First-principles data

We ran r2SCAN+rVV10 on the (100) facet of Sr5In2Bi6 intermetallic (Pbam, #55) and found that its workfunction is 3.33 eV.
We ran r2SCAN+rVV10 on the (100) surface of Sc2Te (Pnma) and found that its workfunction is 3.80 eV.
When the (131) facet of yttrium scandium telluride (YSc2Te) (Cmcm, #63) is calculated with r2SCAN+rVV10, the workfunction is 3.19 eV.
When the (011) surface of ScTe2 (Immm) is calculated with r2SCAN+rVV10, the workfunction is 5.47 eV.
We ran DFT-r2SCAN on the (11-1) facet of Sc8RuAg2 intermetallic (C2/m, #12) and found that its workfunction is 3.18 eV.
We ran r2SCAN+rVV10 on the (111) facet of barium tin oxide (Ba6SnO2) (C2/m, #12) and found that its workfunction is 2.44 eV.
When the (10-11) facet of terbium aluminum germanide (TbAl2Ge2) (P-3m1, #164) is calculated with r2SCAN+rVV10, the workfunction is 3.53 eV.
We ran DFT-r2SCAN on the (0001) facet of hafnium nitride (Hf3N) (R-3c, #167) and found that its workfunction is 4.48 eV.